DFT results

GGA-PBEsol gives Ti2NbBi (P42/mmc) a mean surface energy of the equilibrium shape of 1.52 J/m², a flatness of the equilibrium shape of 1, an elongation of the equilibrium shape of 1, a sphericity of the equilibrium shape of 0.97 and a formation energy of a 5 nm particle of 0.109 eV per atom.

r2SCAN+rVV10 predicts that Co<sub>2</sub>PdTa<sub>4</sub>Se<sub>12</sub> (C2/m, no. 12) has a magnetic moment of 0.0 μB/atom.

r2SCAN+rVV10 gives MnRhAl2 (I4/mmm) a largest atomic moment of 3.33 μB, a magnetisation of 0.00 T, a size of the spin polarisation at Fermi level of 0.00 % and a lead of parallel spins over the best other order of -128 meV per magnetic atom.

r2SCAN+U predicts that Ag<sub>2</sub>NiGeO<sub>4</sub> (P2/m, no. 10) has a bulk modulus of 155 GPa.

r2SCAN meta-GGA gives the (001) surface of TaV2W2Si10 (C2) a work function of 4.2 eV.

RPBE gives the (110) surface of Zr2CoCuSn2 (I-42d) (remark: on (110), C next to Zr, H to Co and Zr) a barrier to splitting gaseous CH4 in RPBE of 0.574 eV and a transition-state energy for splitting CH4 in RPBE of 0.57 eV.

r2SCAN+rVV10 gives CuRhTe<sub>4</sub> (P2/m, no. 10) a magnetic moment of 0.0 μB/atom.

DD-r2SCANH with spin-orbit coupling predicts that ordered ZnSe<sub>0.2</sub>S<sub>0.8</sub> (I-4m2, no. 119) has a calculated band gap of 3.6 eV.

the study of a defect in HSE06 (with r2SCAN+rVV10's lattice and size correction) gives a Te-on-Sb antisite defect (Te<sub>Sb</sub>) in Bi<sub>3</sub>SbTe<sub>6</sub> (P2<sub>1</sub>/m, no. 11) a defect's donor level by HSE06, below the conduction-band bottom of 0.39 eV and a defect's acceptor level by HSE06, above the valence-band top of 0.57 eV.

r2SCAN+U+rVV10 predicts that NaGdTiO<sub>4</sub> (Pbcm, no. 57) has a bulk modulus of 121 GPa.

r2SCAN meta-GGA predicts that the (011) surface of MgNb2O6 (P21/c) has a surface energy of 0.9 J/m2.

derived from HSE06, and from the study of doping limits (r2SCAN+rVV10, against HSE06's band edges) gives luzonite-type In<sub>0.25</sub>Ga<sub>0.75</sub>P a span between the two doping limits of 2.77 eV.

HSE06+D3 predicts that ordered W<sub>0.125</sub>Mo<sub>0.875</sub>F<sub>6</sub> (Immm, no. 71) has a magnetic moment of 0.0 μB/atom.

r2SCAN meta-GGA predicts that the (11-1) surface of Ti5NbC3 (C2/m) has a surface energy of 2.9 J/m2.

HSE06 hybrid DFT gives Ag2CdSiTe2Se2 (Fmm2) a calculated least direct gap of 1.03 eV and a calculated band gap with spin-orbit coupling of 0.90 eV.

r2SCAN meta-GGA gives Li<sub>3</sub>CuFe<sub>2</sub>O<sub>6</sub> (C2/m, no. 12) a magnetic moment of 0.0 μB/atom.